[HSE06 (relaxed in HSE06)] interstitial H in amorphous In-Ga-Zn oxide (In:Ga:Zn = 2:2:1), 168-atom sample no. 5, Fermi level at the conduction band minimum, against ½H2 (remark: a learned potential made the glass; not checked against measurements): formation energy E^f[X^q] of the lowest-energy site, q = +1 = -1.26 eV, ΔE_f(q = -1) at the lowest-energy site, with q = -1 limited to the hydride = 0.41 eV
[DD-PBE0] an O vacancy in amorphous InGaZnO4, 168-atom sample no. 8, Fermi level at the conduction band minimum, against ½O2 (remark: a learned potential made the glass; not checked against measurements; corrected for the glass's own relaxation): formation energy E^f[X^q] of the lowest-energy site, q = +2 = 2.99 eV
[DFT (r2SCAN)] an O vacancy in amorphous In-Zn oxide (In:Zn = 1:2), mean over samples, Fermi level at the conduction band minimum, against ½O2 (remark: a learned potential made the glass; not checked against measurements): formation energy E^f[X^q] of the lowest-energy site, q = +2 = 1.46 eV, formation energy E^f[X^q] of the lowest-energy site, q = 0 = 2.72 eV
[HISS] interstitial H in amorphous In-Zn oxide (In:Zn = 1:5), 150-atom sample no. 3, Fermi level at the conduction band minimum, against ½H2 (remark: a learned potential made the glass; not checked against measurements): formation energy E^f[X^q] of the lowest-energy site, q = +1 = -0.86 eV, ΔE_f(q = -1) at the lowest-energy site, with q = -1 limited to the hydride = -0.33 eV
[DFT (r2SCAN)] oxygen vacancy (V_O) in amorphous indium zinc oxide with In:Zn = 1:3, 153-atom supercell, sample 5, E_F at the CBM, referenced to ½O2 (remark: a learned potential made the glass; not checked against measurements): formation energy E^f[X^q] of the lowest-energy site, q = +2 = 1.77 eV, formation energy E^f[X^q] of the lowest-energy site, q = 0 = 2.37 eV
[HSE06 (relaxed in HSE06)] H at an interstitial site in amorphous In-Ga-Zn oxide (In:Ga:Zn = 2:1:2 at. ratio), 161-atom supercell, sample 4, E_F at the CBM, referenced to ½H2 (remark: a learned potential made the glass; not checked against measurements; corrected for the glass's own relaxation): formation energy E^f[X^q] of the lowest-energy site, q = +1 = -1.41 eV
[HSE06 (relaxed in HSE06)] oxygen vacancy in 2:1:1 amorphous In-Ga-Zn oxide (In:Ga:Zn cation ratio), mean over samples, E_F = E_c, versus ½O2 (remark: a learned potential made the glass; not checked against measurements): formation energy E^f[X^q] of the lowest-energy site, q = +2 = 1.89 eV, formation energy E^f[X^q] of the lowest-energy site, q = 0 = 2.34 eV
[DFT (r2SCAN)] H interstitial in amorphous Ga2O3, 180-atom supercell, sample 8, E_F at the CBM, referenced to ½H2 (remark: a learned potential made the glass; not checked against measurements): formation energy E^f[X^q] of the lowest-energy site, q = +1 = -0.29 eV, ΔE_f(q = -1) at the lowest-energy site, with q = -1 limited to the hydride = 0.37 eV